YSc2Rh3 intermetallic (P4/mmm) was studied in r²SCAN, where its avg. Bader charge (Y) equals 1.58 e, its avg. Bader charge (Sc) equals 1.58 e and its avg. Bader charge (Rh) equals -1.58 e.
Ti5Rh6Ga (Immm) was studied in r²SCAN, where its avg. Bader charge (Ti) equals 1.44 e, its avg. Bader charge (Rh) equals -1.26 e and its avg. Bader charge (Ga) equals 0.38 e.
ordered Cs0.2Rb0.8I (Immm) was studied in r²SCAN+rVV10, where its avg. Bader charge (Cs) equals 0.80 e, its avg. Bader charge (Rb) equals 0.83 e and its avg. Bader charge (I) equals -0.82 e.
Mg2In3Bi4 (C2/m) was studied in r²SCAN+rVV10, where its avg. Bader charge (Mg) equals 1.42 e, its avg. Bader charge (In) equals 0.20 e and its avg. Bader charge (Bi) equals -0.86 e.
Within r²SCAN, Ca2NiPt4Sn3 intermetallic (P-4m2) is found to have an avg. Bader charge (Ca) of 1.44 e, an avg. Bader charge (Ni) of 0.02 e, an avg. Bader charge (Pt) of -1.12 e and an avg. Bader charge (Sn) of 0.53 e.
Within r²SCAN, Pd14AuSn intermetallic (Amm2) is found to have an avg. Bader charge (Pd) of -0.05 e, an avg. Bader charge (Au) of -0.28 e and an avg. Bader charge (Sn) of 0.96 e.
Within r²SCAN+rVV10, Cu3GeTe4 (Pmn21) is found to have an avg. Bader charge (Cu) of 0.20 e, an avg. Bader charge (Ge) of 0.39 e and an avg. Bader charge (Te) of -0.25 e.
Within r²SCAN+rVV10, C14H12O3 (P-1) is found to have an avg. Bader charge (C) of 0.17 e, an avg. Bader charge (H) of 0.11 e and an avg. Bader charge (O) of -1.22 e.